Ni8Sb in No. 139, V(Ni)⁰ (next to 11 Ni and 1 Sb), 27-atom cell, Ni-rich by HSE06 hybrid DFT (remark: doubtful: it includes the strain energy of another functional's geometry) -> formation energy 0.55 eV
LaCu2GeSi in I4mm, neutral Si vacancy, 25-atom cell, from the pure elements by vdW-DF3-opt2 (remark: doubtful: it includes the strain energy of another functional's geometry) -> formation energy 2.42 eV
Hf3Zr2TaN6 in P3m1, neutral Hf-on-Zr antisite (site 2 of 2), 48-atom cell, from the pure elements by DFT (PBEsol) -> formation energy 0.06 eV
SnSiGe2 in No. 8, Sn(Si)⁰ (site 2 of 4), 32-atom cell, from the pure elements by DFT (PBEsol) -> formation energy 0.10 eV
CrMoCN in No. 164, N(i)⁰, 32-atom cell, from the pure elements by optB88-vdW (remark: doubtful: it includes the strain energy of another functional's geometry) -> formation energy 3.66 eV
LaY3As4 in Cmmm, neutral Y vacancy (site 1 of 2), 48-atom cell, from the pure elements by HSE06 hybrid DFT (remark: doubtful: it includes the strain energy of another functional's geometry) -> formation energy 7.48 eV
Ga8TeSe4S3 in No. 156, Ga(Se)⁰ (site 2 of 4), 48-atom cell, from the pure elements by MACE-MPA-0 (machine-learned potential) (remark: doubtful: it includes the strain energy of another functional's geometry) -> formation energy 2.54 eV
Sc4Ru3Pd in No. 123, V(Ru)⁰ (site 2 of 3), 32-atom cell, from the pure elements by r2SCAN+rVV10 -> formation energy 1.15 eV
cubic Rb2TiF6 in No. 225, V(Ti)⁰, 36-atom cell, from the pure elements by r2SCAN meta-GGA -> formation energy 20.55 eV
CsKNa2Te2 in No. 99, V(Cs)⁰, 24-atom cell, from the pure elements by WC (remark: doubtful: it includes the strain energy of another functional's geometry) -> formation energy 3.23 eV
Y2ZnAl in Fm-3m, neutral Al vacancy, 32-atom cell, from the pure elements by r2SCAN+SOC -> formation energy 1.88 eV
In5GaP3As3 in No. 8, V(In)⁰ (site 4 of 5), 36-atom cell, from the pure elements by PET-OMAD-S (machine-learned potential) -> formation energy 3.78 eV
V4W5 in I4/mmm, neutral W-on-V antisite, 27-atom cell, W-rich by DFT (PBEsol) -> formation energy -0.27 eV
2H-NbTe2, Te(i)⁰, 24-atom cell, Te-rich by PET-OMat-S (machine-learned potential) (remark: doubtful: it includes the strain energy of another functional's geometry) -> formation energy 2.16 eV
Ni3AuIn2 in P-6m2, neutral In vacancy (9-fold site), 36-atom cell, from the pure elements by r2SCAN meta-GGA -> formation energy 2.95 eV
HfZrCGe in No. 187, Zr(Ge)⁰ (next to 6 Hf), 32-atom cell, from the pure elements by DFT (PBEsol) -> formation energy 2.40 eV
InAl5As5Sb in No. 8, In(i)⁰, 36-atom cell, from the pure elements by DFT (PBEsol) -> formation energy 2.47 eV
Al5As2Sb3 in No. 160, V(Al)⁰ (site 1 of 5), 40-atom cell, from the pure elements by r2SCAN meta-GGA (remark: doubtful) -> formation energy 2.66 eV
Sr2GdRuO6 in P21/c, neutral Sr-on-Gd antisite, 40-atom cell, from the pure elements by r2SCAN meta-GGA (remark: not the ground state) -> formation energy 3.62 eV
MgYScAl in No. 216, Al(Y)⁰, 32-atom cell, from the pure elements by r2SCAN meta-GGA -> formation energy 1.00 eV
ScHf2Ir9 in P4/mmm, neutral Hf vacancy, 24-atom cell, from the pure elements by rMS-RPBEl (remark: doubtful: it includes the strain energy of another functional's geometry) -> formation energy 6.44 eV
BaZnGa in P-6m2, neutral Zn interstitial, 24-atom cell, from the pure elements by PET-OMat-S (machine-learned potential) -> formation energy 0.44 eV
VFe2Pt9 in P4/mmm, neutral V-on-Fe antisite, 48-atom cell, from the pure elements by SOGGA11 (remark: doubtful: it includes the strain energy of another functional's geometry) -> formation energy -1.19 eV
Bi3InS6 in No. 36, Bi(In)⁰, 40-atom cell, from the pure elements by r2SCAN+SOC -> formation energy 1.67 eV